Computed values

Ti8Mn6NaO24 (Pmmm, orthorhombic); HSE06 (remark: the magnetic order is undecided); largest atom-resolved magnetic moment 4.14 μB; Js 0.03 T; energy gain of the FM state over the most stable alternative spin configuration -18 meV per magnetic atom
Al9Nb4Zr2Mg2Sc3 (R3m, rhombohedral); r2SCAN; atomic volume 18.1 Å3/atom